Al2GeS (I-42d)
functional: HISS
calculated minimum direct band gap: 2.391 eV
m_h* (harmonic average over directions): 0.542 m_e